First-principles data

Within ωB97X-D3(BJ), BBr3 + CH3C(O)OH → BBr2OC(CH3)(O) + HBr (gas-phase protonolysis) is found to have a B-Br distance (reacting bond in the first reactant) of 1.89 Å, a B-Br Mayer bond order (reacting bond in the first reactant) of 1.38, a Hirshfeld charge on the B in the first reactant of 0.09 e, a H-O distance (reacting bond in the second reactant) of 0.97 Å and a H-O Mayer bond order (reacting bond in the second reactant) of 0.95.